We ran a learned potential, in random cells that it relaxed and DFT didn't on L12 FeNi3 (pair: Fe Ni) and found that its MLIP ordering energy (MLIP-relaxed cells, no DFT relaxation) is 46 meV atom⁻¹.
When hexagonal Y3PtAl3Ge2 (P-62m) (pair: Al Ge) is calculated with a learned potential, in random cells that it relaxed and DFT didn't, the MLIP ordering energy (MLIP-relaxed cells, no DFT relaxation) is 174 meV atom⁻¹.
When tetragonal AgCdGaTe3 (I-42d) (pair: Ag Cd) is calculated with a learned potential, in random cells that it relaxed and DFT didn't, the MLIP ordering energy (MLIP-relaxed cells, no DFT relaxation) is 24 meV atom⁻¹.
We ran a learned potential, in random cells that it relaxed and DFT didn't on monoclinic CaBi2Se4 (Pm) (pair: Bi Ca) and found that its MLIP ordering energy (MLIP-relaxed cells, no DFT relaxation) is 21 meV atom⁻¹.